[rev-vdW-DF2] SiCl₄ on Mo₃Si(110) with Si termination and an C precoverage of 8.9 per nm², simulation cell of 1.35 nm² in the surface plane (remark: the surface itself rearranges; may include a further rebuilding of the surface): net Bader charge on the adsorbate = -0.03 e, work function change on adsorption = -0.10 eV, highest harmonic wavenumber of the adsorbate = 592 cm-1
[rev-vdW-DF2] cyclo[CCCHCHCH] adsorbed on Al/Cu-terminated η2-CuAl(001) (axes b < c < a): net Bader charge on the adsorbate = -2.02 e, work function change on adsorption (one adsorbate per 1.23 nm²) = 0.01 eV, highest harmonic wavenumber of the adsorbate = 3120 cm-1
[r2SCAN+rVV10] InMe3 adsorbed on hydroxylated monoclinic ZrO2(001), with 7.5 bridging OH per nm², undissociated, 0.93 molecules/nm²: net Bader charge on the adsorbate = -0.03 e, vacuum level shift on adsorption = 0.20 eV
[rev-vdW-DF2] atomic I adsorbed on Si-terminated TaSi2(10-12) precovered with 3.9 N(CH3)2 per nm², 1.53 nm² cell: net Bader charge on the adsorbate = -0.40 e, work function change on adsorption = 0.10 eV, highest harmonic wavenumber of the adsorbate = 105 cm-1
[rev-vdW-DF2] SiH₂C(CH₃)(NCH₃)₂ on (010)-oriented NiSi with a mixed Ni/Si terminating layer (crystal axes chosen so that b < a < c): net Bader charge on the adsorbate = -1.29 e, work function change on adsorption (one adsorbate per 1.16 nm²) = -0.83 eV, highest harmonic wavenumber of the adsorbate = 3030 cm-1
[r2SCAN+rVV10] SiH3N(CH3)2/Nb(110) (clean surface), undissociated, 0.81 molecules/nm² (remark: at best metastable, as a reacted form is lower in r2SCAN+rVV10): net Bader charge on the adsorbate = -0.98 e, work function change on adsorption = -0.55 eV
[rev-vdW-DF2] atomic O adsorbed on Ru(10-15) precovered with 1.2 chd per nm², 1.69 nm² cell, chd: 1,3-cyclohexadiene: net Bader charge on the adsorbate = -0.84 e, work function change on adsorption = 0.11 eV, highest harmonic wavenumber of the adsorbate = 540 cm-1
[r2SCAN+rVV10] TaCl₅ on H-terminated 4H-SiC(0001), all top-layer Si dangling bonds capped by H, undissociated, 1.02 molecules/nm²: net Bader charge on the adsorbate = -0.02 e, vacuum level shift on adsorption = -0.03 eV
[r2SCAN+rVV10] EtSH adsorbed on GaAs(100)-(2×2), ending in As-S pairs, coverage 0.78 per nm², intact: net Bader charge on the adsorbate = 0.13 e, vacuum level shift on adsorption = -0.67 eV
[r2SCAN+rVV10] CO on OCH₃-functionalized α-cristobalite SiO₂(101) (4.9 OCH₃ per nm²), undissociated, 0.61 molecules/nm² (remark: at best metastable, as a reacted form is lower in r2SCAN+rVV10): net Bader charge on the adsorbate = 0.00 e, vacuum level shift on adsorption = 0.05 eV
[rev-vdW-DF2] Al(CH₃)₂Cl on Al-terminated RuAl(100) with a preadsorbed CO density of 11.2 × 10¹⁴ cm⁻², simulation cell of 1.07 nm² in the surface plane: net Bader charge on the adsorbate = 0.04 e, work function change on adsorption = 0.10 eV, highest harmonic wavenumber of the adsorbate = 3026 cm-1
[rev-vdW-DF2] CHC(O)CCHCO on Ir(100): net Bader charge on the adsorbate = -0.74 e, work function change on adsorption (one adsorbate per 1.19 nm²) = 0.43 eV, highest harmonic wavenumber of the adsorbate = 3043 cm-1
[r2SCAN+rVV10] CO adsorption complex on clean Re(0001), undissociated, 0.95 molecules/nm²: net Bader charge on the adsorbate = -0.67 e, work function change on adsorption = 0.27 eV
[rev-vdW-DF2] SiH3Cl adsorbed on Si-terminated CoSi2(111) precovered with 3.4 (EtCp) per nm², 1.49 nm² cell (remark: the layer has a lower arrangement that the search missed): net Bader charge on the adsorbate = -0.02 e, work function change on adsorption = 0.36 eV, highest harmonic wavenumber of the adsorbate = 2224 cm-1
[rev-vdW-DF2] Ni(CH3CH(CH2)NCHCHNCH(CH3)CH3)(iPr-dad) adsorbed on Al-terminated NiAl(100), iPr-dad: 1,4-diisopropyl-1,4-diazabutadiene: net Bader charge on the adsorbate = -4.11 e, work function change on adsorption (one adsorbate per 1.49 nm²) = -1.02 eV, highest harmonic wavenumber of the adsorbate = 3010 cm-1
[rev-vdW-DF2] SiFCH3 adsorbed on Si-terminated Mo5Si3(110): net Bader charge on the adsorbate = -0.07 e, work function change on adsorption (one adsorbate per 1.01 nm²) = 0.03 eV, highest harmonic wavenumber of the adsorbate = 3017 cm-1
[r2SCAN+rVV10] HBr adsorbed on hydroxylated α-Al₂O₃(11̄02), with 4.1 terminal OH and 4.1 bridging OH per nm², undissociated, 0.82 molecules/nm² (remark: at best metastable, as a reacted form is lower in r2SCAN+rVV10): net Bader charge on the adsorbate = 0.01 e, vacuum level shift on adsorption = -0.12 eV
[rev-vdW-DF2] SiH₃SiH₂SiH₂ adsorbed on a MnP-type RhSi(011) slab (axes b < a < c), Si-terminated and precovered with 12.6 Si per nm², simulation cell of 1.58 nm² in the surface plane (remark: the search may have missed a lower arrangement of the layer): net Bader charge on the adsorbate = 0.05 e, work function change on adsorption = -0.09 eV, highest harmonic wavenumber of the adsorbate = 2148 cm-1
[rev-vdW-DF2] SiH3 adsorbed on Ru/Si-terminated CsCl-type RuSi(110) precovered with 13.4 O per nm², 0.97 nm² cell (remark: the surface itself rearranges; the layer rearranges into a lower form than its reference; the layer has a lower arrangement that the search missed; may include a further rebuilding of the surface): net Bader charge on the adsorbate = 0.21 e, work function change on adsorption = -0.30 eV, highest harmonic wavenumber of the adsorbate = 2174 cm-1
[rev-vdW-DF2] CH₃CH₂CHC* on Al-terminated Ni₂Al₃(101̄1): net Bader charge on the adsorbate = -2.64 e, work function change on adsorption (one adsorbate per 1.21 nm²) = 0.03 eV, highest harmonic wavenumber of the adsorbate = 3003 cm-1
[r2SCAN+rVV10] PH3 adsorbed on bare Cu(110), coverage 0.93 per nm², intact: net Bader charge on the adsorbate = 0.04 e, work function change on adsorption = -0.57 eV
[r2SCAN+rVV10] O2 adsorbed on InP(100)-(2×2), ending in P dimers with one H each, coverage 0.72 per nm², intact (remark: a bond of the surface opens): net Bader charge on the adsorbate = -1.54 e, vacuum level shift on adsorption = 0.00 eV, magnitude of the adsorbate's Hirshfeld spin moment = 0.00 μB
[rev-vdW-DF2] BH₃ adsorbed on Br-precovered Mo(321) with 7.2 Br atoms per nm², simulation cell of 1.11 nm² in the surface plane: net Bader charge on the adsorbate = -0.78 e, work function change on adsorption = 0.09 eV, highest harmonic wavenumber of the adsorbate = 2022 cm-1
[rev-vdW-DF2] SiH₂Cl₂ adsorbed on the CH₃CH(CH₃)O-precovered, Si-terminated C54-TiSi₂(111) surface (4.4 CH₃CH(CH₃)O/nm²), simulation cell of 1.36 nm² in the surface plane (remark: the surface itself rearranges; the layer rearranges into a lower form than its reference; an adsorbed state may be short-lived; the search may have missed a lower arrangement of the layer): net Bader charge on the adsorbate = 0.00 e, work function change on adsorption = -0.09 eV, highest harmonic wavenumber of the adsorbate = 2214 cm-1
[rev-vdW-DF2] CHOH adsorbate on Al/Cu-terminated θ-phase CuAl₂(101): net Bader charge on the adsorbate = -1.18 e, work function change on adsorption (one adsorbate per 1.41 nm²) = -0.18 eV, highest harmonic wavenumber of the adsorbate = 3471 cm-1
[rev-vdW-DF2] atomic H adsorbed on Si-terminated NbSi2(10-12) precovered with 13.7 Si per nm², 1.53 nm² cell (remark: the layer has a lower arrangement that the search missed): net Bader charge on the adsorbate = -0.61 e, work function change on adsorption = -0.09 eV, highest harmonic wavenumber of the adsorbate = 2030 cm-1
[r2SCAN+rVV10] SiH2(NHtBu)2 adsorbed on bare rutile TiO2(110), undissociated, 0.65 molecules/nm² (remark: at best metastable, as a reacted form is lower in r2SCAN+rVV10): net Bader charge on the adsorbate = 0.22 e, vacuum level shift on adsorption = -1.19 eV
[r2SCAN+rVV10] HNMe2 adsorbed on bare tetragonal W2N(001), of the β-Mo2N type, undissociated, 0.68 molecules/nm² (remark: the surface is metastable, as it has a lower form): net Bader charge on the adsorbate = 0.02 e, work function change on adsorption = -0.58 eV
[r2SCAN+rVV10] Hf(NMe2)4 adsorbed on bare NiO(100), coverage 0.73 per nm², intact (remark: no Hubbard U): net Bader charge on the adsorbate = 0.21 e, vacuum level shift on adsorption = -0.62 eV, magnitude of the adsorbate's Hirshfeld spin moment = 0.02 μB
[r2SCAN+rVV10] atomic N adsorbed on a free monolayer of MoSe2, coverage 0.66 per nm² (remark: at best metastable, as a reacted form is lower in r2SCAN+rVV10): net Bader charge on the adsorbate = -1.05 e, vacuum level shift on adsorption = 0.00 eV, magnitude of the adsorbate's Hirshfeld spin moment = 0.54 μB
[r2SCAN+rVV10] SiMe4 adsorbed on aminated monoclinic HfO2(001), with 3.8 bridging NH2 and 3.8 bridging OH per nm², coverage 0.95 per nm², intact (remark: the surface is metastable, as it has a lower form): net Bader charge on the adsorbate = -0.01 e, vacuum level shift on adsorption = -0.06 eV
[r2SCAN+rVV10] MoF6 adsorbed on bare β-Si3N4(0001), coverage 0.67 per nm², intact (remark: partly dissociated, with a bond stretched by over 18%; the gap nearly closes, so it's sensitive to the cell and method; the surface is metastable, as it has a lower form; at best metastable, as a reacted form is lower in r2SCAN+rVV10): net Bader charge on the adsorbate = -0.70 e, vacuum level shift on adsorption = 0.35 eV, magnitude of the adsorbate's Hirshfeld spin moment = 0.74 μB